Simulation summary

Compound, Symmetry, Case, Theory, Remark, Electron work function [eV], observed
YZr₅N₆, C2/m, "(010) face, 14.6 Å film", LDA, -, 3.23, -
Sc₃Rh, Pnma, "(010) face, 4.2 Å film", HSE06, -, 2.70, -
In₂GaTe₂Se, I4mm, "(100) face, 6.3 Å film", r2SCAN, -, 4.58, -
Co4Ni3, Immm, "(100) surface, 3.6 Å film", vdW-DF-cx, -, 4.03, -
Ti2Pd2GaBi, I-42d, "(110) surface, 8.6 Å film", optB86b-vdW, -, 4.22, -
CaZn₄Al₂, I4/mmm, "(101) face, 12.3 Å film", HSE06, -, 4.36, -
Co₅Ni₂, -, "(001) film, about 11 Å thick ({210} on the underlying cubic axes), with Fe for the outermost Co", PBEsol, -, 4.21, -
MgZrSb, -, "(001) film, about 7 Å thick (on the ordered crystal's own axes), with Lu for the outermost Mg", PBEsol, -, 2.99, -
Sc2ZrN3, Immm, "(001) surface, 19.1 Å film", HSE12s, -, 2.12, -
HoB₁₂, Fm3̄m, "(001) face, 7.4 Å film", PBEsol+U, -, 5.27, "HoB12 (phase not stated): work function 4.43 eV (compact sample, effective value at 1900 K, thermionic emission)"
TiMoSe₄, -, "As_Se defect (next to 1 Mo and 2 Ti) in a sheet, 4.17% As", LDA, -, 5.79, -
MgAuSb, -, "(110) film, about 11 Å thick (on the ordered crystal's own axes), with Sn for the outermost Mg", r2SCAN, doubtful, 4.34, -
CoNi₅, P4/mmm, "(101) face, 11.9 Å film", BLYP, -, 4.41, -
ZrTiAg, -, "(101) film, about 10 Å thick, with Li for the outermost Ag", PBEsol, -, 3.33, -
MgHf2Ir3, P4/mmm, "(101) surface, 6.0 Å film", HSEsol, -, 3.79, -
ScPd₂Cu, I4/mmm, "(100) face, 6.0 Å film", r2SCAN, -, 4.03, -
TaCrB4, P6/mmm, "(11-20) surface, 9.2 Å film", PBEsol, -, 5.12, -
SrPt₂GaGe, P4/nmm, "(100) face, 4.3 Å film", r2SCAN, -, 3.14, -
CoCu₂, P6̄m2, "(112̄0) face, 7.4 Å film", r2SCAN, -, 4.44, -
YbPt₃, Pm3̄m, "(111) face, 7.0 Å film", PBEsol, -, 4.34, -
HfRhAl, Pnma, "(001) face, 11.2 Å film", rev-vdW-DF2, -, 4.09, -
AuAg4, -, "(10-11) film, about 10 Å thick ({733} on the underlying cubic axes), with Li for the outermost Ag", r2SCAN, -, 3.70, -
Ba3Sr, P-6m2, "(11-20) surface, 8.6 Å film", HSE06, -, 2.34, -
Mg₃PdGa₂Al₃, P6̄2m, "(101̄0) face, 17.8 Å film", rev-vdW-DF2, -, 4.13, -
Pt₃Ni, Pmmm, "(110) face, 8.8 Å film", r2SCAN, -, 5.40, -
Ca₃Al₂Ge₄, C2/m, "(010) face, 8.2 Å film", SOGGA, doubtful, 3.50, -
Zr₆PdIn, I4/mmm, "(100) face, 11.0 Å film", HSE12s, -, 3.78, -
SrPd₄Si₄, I4/m, "(100) face, 8.3 Å film", mBEEF, -, 4.23, -
Fe₂Co₃Ge, P3̄m1, "(101̄0) face, 13.8 Å film", HSE06, -, 3.94, -
Ti₄AgZn, P4/mmm, "(110) face, 6.2 Å film", HSE06, -, 4.30, -
Ti2Se3, R-3c, "(10-11) surface, 10.3 Å film", PBEsol, -, 5.03, -
Pd₅Au₄Bi, P4/mmm, "(110) face, 4.7 Å film", WC, -, 5.06, -